Formula  Symmetry  Functional  net magnetic moment μ [μB per atom]
ClO₄PU  #63  HSE12s  0.3
Li₂N₂U  #164  LDA+SOC  0.2